Calculated properties

r2SCAN+rVV10 predicts that substitutional Br on the Sb site in ordered Ga$_{0.5}$Al$_{0.5}$Sb (space group P$\bar{4}$m2) (atomically ordered alloy) has a nearest-neighbour Br–Al distance, charge state +1 of 2.58 Å, a magnitude of the Br displacement from its lattice site for defect charge +1 of 0.50 Å, a nearest-neighbour Br–Al distance, charge state 0 of 2.50 Å and a magnitude of the Br displacement from its lattice site for defect charge 0 of 1.08 Å.
r2SCAN meta-GGA gives Br on P's site in zinc-blende AlP (space group F-43m) a nearest-neighbour Br–Al distance, charge state 0 of 2.62 Å and a magnitude of the Br displacement from its lattice site for defect charge 0 of 0.03 Å.